Simulation summary

Compound, Symmetry, System, Functional, Substitution energy [eV]
tetragonal Mg₂LaSi₂, #123, "point defect Zn_{Si}, site fraction 1/16", r²SCAN, 0.59